First-principles data

AlCaFeO5Pb in P212121
functional: r2SCAN+U
magnetic moment per atom: 0.0 μB/atom

Hg4Mg11SnTe16 in P-4m2
functional: HSEsol
magnetic moment per atom: 0.0 μB/atom

MoO3 in P213
functional: r2SCAN+U
bulk elastic modulus: 69 GPa

SnGe2Si in I-42d
functional: DFT-HSE06
calculated electronic band gap: 1.0 eV